First-principles data

Crystal & System & Theory & Remark & Result \\
\hline
reaction SiHI₃(a) → SiI₃(a) + H(a) on IrSi(011), Si termination, b < a < c axis convention & - & r2SCAN+rVV10//rev-vdW-DF2 & the same calculation in rev-vdW-DF2 missed its lab check; the path may rise further; it probably has a faster way to split; only an estimate, as no saddle converged; a reactant or product has no intact minimum; further bonds break past the saddle & apparent activation energy relative to the gas-phase reactant -1.02 eV \\
a-Ga-Zn-O (cation ratio Ga:Zn = 1:1) & Ga atom (neighbours O at 1.80, 1.84, 1.87 and 1.87 Å; nearest metal Zn at 2.93 Å; 4.58 Å from the defect) at an O vacancy (charge +1; the missing O was bonded to 2 Ga and 1 Zn; nearest metals Ga at 1.8 Å, Zn at 2.5 Å, Ga at 2.7 Å, Zn at 3.6 Å and Ga at 3.7 Å) & HSE06 on r2SCAN geometries & not checked against measurements; a learned potential made the glass; this method's Ga and In couplings were 30 to 70% too small in two measured radicals; the isotropic part lacks core polarization; this form is never the stable one in HSE06 & ⁶⁹Ga isotropic hyperfine coupling constant 63.3 MHz; smallest-magnitude principal value of the ⁶⁹Ga hyperfine tensor 60.3 MHz; intermediate-magnitude principal value of the ⁶⁹Ga hyperfine tensor 60.5 MHz; largest-magnitude principal component of the gallium-69 hyperfine interaction 69.3 MHz \\
aqueous oxidation of the Si-H bond of Si-H on the dimer of a nine-atom cage cut from Si(100) and capped with H (a cluster model of silicon) by peracetic acid & 3 further explicit waters, etchant at 1 mol/L, one-step oxidation & r2SCAN-D4/SMD//B3LYP-D4 & this method missed its lab check; B3LYP-D4 and ωB97M-V disagree, so the saddle may be misplaced & Gibbs free energy barrier at 25 °C (largest rise from the reactants or any preceding minimum) 71.2 kJ/mol; log10 of the reaction rate per bond in 1/s from the Eyring equation at 25 °C with 1 M etchant 0.3 \\
amorphous indium gallium zinc oxide with an atomic ratio of In:Ga:Zn = 2:1:1 & Ga atom (neighbours O at 1.87, 1.87 and 1.89 Å; H at 1.54 Å; nearest metal In at 3.00 Å; 1.54 Å from the defect) at interstitial H (charge -1; as H on metal; nearest metals Ga at 1.5 Å, In at 2.3 Å, In at 2.9 Å, In at 3.1 Å and In at 3.3 Å) & r2SCAN ΔSCF & not checked against measurements; a learned potential made the glass; usually not the lowest form at this charge; includes a lasting rearrangement of the glass; without the cell's charged background, about 0.2 eV higher per unit of positive charge & Ga 2p core-level shift (CLS) from the mean Ga binding energy in the pristine film 0.28 eV \\